Ta2VRu5 [Pbam, #55] by DFT (PBEsol) => density of states within about 0.4 eV of the Fermi energy 0.572 states/eV per atom
(1 1 0) Mg5La2Y surface [I4/mmm, #139], 5.2 Å film by HSE06 hybrid DFT => density of states within about 0.2 eV of the Fermi energy 0.624 states/eV per atom
SrFeRhAs2 [I-4m2], (100) surface, 6.0 Å film by HSE06 hybrid DFT => calculated energy band gap 0.00 eV
vysotskite (PdS) [P4_2/m, #84], antimony replacing sulfur, 1 in 16 by HSE06 hybrid DFT => calculated largest gap near EF 0.480 eV, calculated HOMO-LUMO gap 0.000 eV; vs expt.: PdS (P42/m): band gap = 1.6 eV (approximate, n-type)
(0 0 1) CaPtGe surface [P2_1/c, #14], 3.5 Å film by DFT (PBEsol) => density of states within about 0.2 eV of the Fermi energy 0.523 states/eV per atom
NiSiO3 [C2/c], (001) surface, 7.3 Å film by DFT (PBEsol) => net magnetic moment μ 0.40 μB per atom
orthorhombic SiS2 [Ibam, #72], vanadium replacing silicon, 1 in 12 by B3LYP => calculated largest gap near EF 2.754 eV, calculated HOMO-LUMO gap 2.754 eV, net spin magnetisation per cell 1 μB, maximum local spin moment 0.978 μB
CsRbSr2Sb2 [P4mm] by r2SCAN meta-GGA => transverse elastic wave velocity in the polycrystal 1.358 km s⁻¹, θD from the mean sound velocity 125.1 K